Calculated properties

With DFT-PBE, we obtain for In3Ga2SbN6 in P3m1 an atomic volume of 15.1 Å^3/atom.
With PET-OMat-S (machine-learned potential), we obtain for InGa5P6 in P3m1 a frequency of the lowest Γ-point optical mode (negative values denote imaginary frequencies) of 42.31 cm^-1.